Calculated properties

According to r2SCAN meta-GGA, orthorhombic BaSn$_5$ (Immm) has an average Ba Bader charge of 1.22 e and an average Sn Bader charge of -0.24 e.
At the r2SCAN meta-GGA level, tetragonal TiGeAs (P4/nmm) shows a Ti-3d N(E$_F$) per eV per Ti atom of 0.61, a Ge-4s N(E$_F$) per eV per Ge atom of 0.021, a Ge-4p N(E$_F$) per eV per Ge atom of 0.15, an As-4s N(E$_F$) per eV per As atom of 0.008 and an As-4p N(E$_F$) per eV per As atom of 0.22.
According to r2SCAN meta-GGA, BaMgPd (P4/nmm) has a barium electric field gradient (V$_{zz}$) of 2.20 ×10²¹ V/m², a Ba quadrupolar asymmetry parameter η$_Q$ of 0.00, a Ba quadrupolar coupling constant C$_Q$ (absolute value) of 12.6 MHz, a frequency of the uppermost Ba NQR line of 6.28 MHz, a magnesium electric field gradient (V$_{zz}$) of 0.47 ×10²¹ V/m² and a Mg quadrupolar asymmetry parameter η$_Q$ of 0.00.
At the r2SCAN+rVV10 level, triclinic C$_{17}$H$_{10}$ClF$_4$N$_3$ (P$\bar{1}$) shows a hole mass m$_h$ at 2° off the b-axis of 5.4 m_0.
At the r2SCAN meta-GGA level, tetragonal VMn$_2$Zn (P4/mmm) shows a bulk modulus B of 102 GPa.
At the r2SCAN+rVV10 level, monoclinic K$_2$Mg$_3$Br$_8$ (C2/m) shows a mean K Bader volume of 21.6 Å3, a mean Mg Bader volume of 6.0 Å3 and a mean Br Bader volume of 39.8 Å3.
According to r2SCAN+rVV10, orthorhombic GaGeCl (Cmcm) has a gallium electric field gradient (V$_{zz}$) of -17.6 ×10²¹ V/m², a Ga quadrupolar asymmetry parameter η$_Q$ of 0.21, a Ga quadrupolar coupling constant C$_Q$ (absolute value) of 72.6 MHz, a frequency of the uppermost Ga NQR line of 36.5 MHz, a germanium electric field gradient (V$_{zz}$) of -1.25 ×10²¹ V/m² and a Ge quadrupolar asymmetry parameter η$_Q$ of 0.20.
According to r2SCAN+rVV10, monoclinic LiPb$_2$NpTe$_4$ (P2/m) has an E$_f$ of -0.85 eV/atom.
At the r2SCAN+rVV10 level, CsTl2In3Br6 (C2/m) shows a calculated minimum direct band gap with spin-orbit coupling of 2.16 eV.
At the r2SCAN meta-GGA level, monoclinic Nb$_4$Rh$_3$Pt$_2$ (C2/m) shows an E$_f$ of -0.55 eV/atom.
According to r2SCAN meta-GGA, tetragonal BaLa$_5$S$_8$ (I$\bar{4}$) has a volume of 24.8 Å3/atom.
At the r2SCAN meta-GGA level, orthorhombic Y$_3$CrSe$_6$ (Pnnm) shows a net magnetization of 0.30 Bohr magnetons per atom.
According to r2SCAN meta-GGA, cubic NbW$_2$Mo (Fm$\bar{3}$m) has a Nb 4d orbital occupancy per atom of 4.3, a normalized first moment of the occupied Nb 4d projected density of states about E$_F$ of -2.50 eV, a W 5d orbital occupancy per atom of 4.9, a normalized first moment of the occupied W 5d projected density of states about E$_F$ of -2.51 eV, a Mo 4d orbital occupancy per atom of 5.2 and a normalized first moment of the occupied Mo 4d projected density of states about E$_F$ of -2.70 eV.
At the HSE06 hybrid DFT level, KTi2Cl7 (P21/m) shows a calculated energy band gap of 2.75 eV.
At the r2SCAN meta-GGA level, cubic MgZrAu$_2$ (Fm$\bar{3}$m) shows an ε$_1$ at 633 nm of -1.9 and a dielectric loss factor ε″ at 633 nm wavelength of 12.
At the r2SCAN meta-GGA level, triclinic NaPr$_3$Ge$_4$O$_{13}$ (P$\bar{1}$) shows a m$_e$* at 10° from c of 0.43 m_0, an electron effective mass at 17° from the normal to the ac plane of 0.46 m_0 and an effective electron mass at 14° to the a direction of 0.48 m_0.
At the r2SCAN meta-GGA level, monoclinic LiBa$_3$IrO$_6$ (C2/c) shows a m$_e$* (⊥ ab) of 8.7 m_0, an effective mass of electrons along the crystallographic b axis of 11 m_0 and an electron effective mass along [100] of 24 m_0.
At the r2SCAN meta-GGA level, monoclinic Ag$_2$NiO$_2$ (C2/m) shows an average Ag Bader charge of 0.31 e, an average Ni Bader charge of 1.42 e and an average O Bader charge of -1.02 e.
According to r2SCAN shifted to the HSE06 gap, LiCu2BP2O8(OH)2 (C2/c) has a refractive index in the long-wavelength limit of 1.67, a high-frequency dielectric constant of 2.78, a n(589 nm) of 1.69, a Δn (long-wavelength limit) of 0.070, a birefringence at a wavelength of 589 nm of 0.076 and an Abbe number V$_d$ of 41.
According to HSE06 hybrid DFT, monoclinic HgIn$_4$Te$_2$Se (P2/m) has a calculated SOC-corrected band gap of 0.00 eV.
According to r2SCAN meta-GGA, triclinic BiZn$_2$VO$_6$ (P$\bar{1}$) has a mean Bi Bader volume of 18.1 Å3, a mean Zn Bader volume of 10.1 Å3, a mean V Bader volume of 7.5 Å3 and a mean O Bader volume of 14.0 Å3.
According to r2SCAN meta-GGA, monoclinic Pd$_5$Pt$_2$Cu$_4$ (C2/m) has an average Pd Bader charge of -0.10 e, an average Pt Bader charge of -0.37 e and an average Cu Bader charge of 0.30 e.
At the r2SCAN meta-GGA level, Ca4Ir2Zn3 (C2/m) shows a hyperbolic bandwidth of 0.00 eV and a mean interband ε″ (800–2500 nm) of 33.
According to r2SCAN meta-GGA, monoclinic Ca$_3$In$_2$Sn$_4$ (C2/m) has an indium electric field gradient (V$_{zz}$) of 7.34 ×10²¹ V/m², an In quadrupolar asymmetry parameter η$_Q$ of 0.56, an In quadrupolar coupling constant C$_Q$ (absolute value) of 137 MHz and a frequency of the uppermost In NQR line of 22.2 MHz.
At the HSE06 hybrid DFT level, tetragonal LaCoPN (P4/nmm) shows a calculated energy band gap of 0.00 eV.
According to r2SCAN+rVV10, Cs2NbI5Br (I4mm) has a distance to the convex hull of 0.0 meV atom⁻¹, a cohesive energy (E$_{coh}$) of 3.14 eV/atom, a mass density of 4.81 g/cm^3 and a formation energy with SOC of -1.227 eV/atom.
According to r2SCAN+rVV10, LiAuI2 (R-3m) has a calculated minimum direct band gap with spin-orbit coupling of 2.42 eV.
According to r2SCAN meta-GGA, the 119Sn Mössbauer spectrum of CaNiSn4 (Cmcm) has a ⟨δ⟩ relative to CaSnO$_3$ or SnO$_2$ of 2.24 mm/s.
At the r2SCAN meta-GGA level, orthorhombic CoPt$_3$ (Pmmm) shows an E$_f$ of -0.08 eV/atom.
According to r2SCAN meta-GGA, hexagonal HfAu$_6$Zn$_6$ (P6/mmm) has a Hf-5d N(E$_F$) per eV per Hf atom of 0.73, an Au-5d N(E$_F$) per eV per Au atom of 0.053 and a Zn-3d N(E$_F$) per eV per Zn atom of 0.004.
At the r2SCAN meta-GGA level, tetragonal La$_2$Ru (P4$_2$/mnm) shows a volume-normalized absorption cross section of a small nanosphere in water (400–700 nm) of 14 μm²/μm³ and a volume-normalized absorption cross section of a small nanosphere in water (700–1350 nm) of 4.1 μm²/μm³.
At the r2SCAN meta-GGA level, monoclinic RhTiRuSe$_4$ (Cm) (remark: metallic, and in good metals electrons carry most of the heat) shows a bulk/shear modulus ratio of 2.24, a longitudinal sound velocity of 4.72 km/s, a v$_t$ of 2.50 km/s, a Debye velocity of 2.79 km/s, a T$_D$ of 315 K and a minimum phonon thermal conductivity of 0.77 W m⁻¹ K⁻¹.